At the DFT (r2SCAN) level, tetragonal Rb4KAgTe2H2 (I4/mmm, #139) shows a volume of 31.7 Å³/atom.